Q: What does DFT-r2SCAN give for CdPt3O6 (space group Cmmm)?
A: The volume is 11.7 Å³/atom.

Q: What does DFT-r2SCAN give for FePd (space group C2/m)?
A: The volume is 13.7 Å³/atom.